Simulation summary

DFT-r2SCAN predicts that monoclinic YMg11Au (C2/m, #12) has a mean atoms-in-molecules (AIM) charge on Y of 1.35 e, a mean atoms-in-molecules (AIM) charge on Mg of 0.80 e and a mean atoms-in-molecules (AIM) charge on Au of -5.83 e.
r2SCAN+U predicts that CrTa2O5N (Cmmm) has a mean Cr Bader volume of 7.9 Å³, a mean Ta Bader volume of 9.2 Å³, a mean O Bader volume of 12.3 Å³ and a mean N Bader volume of 13.3 Å³.